Computed values

Task: estimate the PBEsol result for NbTi₃O₈ [C2/m] (+2.4% equibiaxial strain in (001)).
Answer: longest distance from Nb to its first shell of neighbours 2.007 Å and strain normal to the (001) plane -3.071 %

Task: estimate the PBEsol result for Ti₂ZrNbGe₂Si₆ [C222] (-0.8% equibiaxial strain in (010)).
Answer: longest distance from Nb to its first shell of neighbours 2.766 Å and strain normal to the (010) plane 0.338 %

Task: estimate the PBEsol result for ordered TiTa₀.₅Nb₀.₅B₄ [Pmmm] (+3% equibiaxial strain in (100)).
Answer: longest distance from Nb to its first shell of neighbours 2.497 Å and strain normal to the (100) plane -1.095 %

Q: What does PBEsol give for Ta2NbSi6 [C222] (+1% biaxial strain in the (001) plane)?
A: The longest distance from Nb to its first shell of neighbours is 2.842 Å and the strain normal to the (001) plane is -0.333 %.

Task: estimate the PBEsol result for Nb₃CrN₄ [Imm2] (at 12 GPa).
Answer: longest distance from Nb to its first shell of neighbours 2.224 Å and change in volume -3.273 %

Task: estimate the r2SCAN result for TaNbO4 [Pmmm] (-0.5% uniaxial strain along [010]).
Answer: longest distance from Nb to its first shell of neighbours 2.100 Å and mean transverse strain 0.117 %

Task: estimate the PBEsol result for niobium pentoxide [Pmm2] (+0.5% equibiaxial strain in (010)).
Answer: longest distance from Nb to its first shell of neighbours 2.285 Å and strain normal to the (010) plane -0.319 %

Q: What does PBE give for ordered Ta₁.₅Nb₀.₅O₅ [Pm] ([010] axis strained uniaxially by +1%)?
A: The longest distance from Nb to its first shell of neighbours is 2.252 Å and the mean transverse strain is -0.085 %.

Task: estimate the PBE result for Ti₄NbN₅ [C2/m] (+0.75% equibiaxial strain in (100)).
Answer: longest distance from Nb to its first shell of neighbours 2.196 Å and strain normal to the (100) plane -0.532 %

Q: What does PBE+D3(BJ) give for Ta2NbSe2Te4 [Cm] (-0.75% uniaxial strain along [001])?
A: The longest distance from Nb to its first shell of neighbours is 3.167 Å and the mean transverse strain is 0.158 %.

Q: What does PBEsol give for ordered NbAs₀.₂₅P₀.₇₅ [C2] (-1% equibiaxial strain in (010))?
A: The longest distance from Nb to its first shell of neighbours is 2.565 Å and the strain normal to the (010) plane is 0.998 %.

Task: estimate the PBE result for YNbPtZn [Pm] (-0.5% equibiaxial strain in (001)).
Answer: longest distance from Nb to its first shell of neighbours 3.394 Å and strain normal to the (001) plane 0.610 %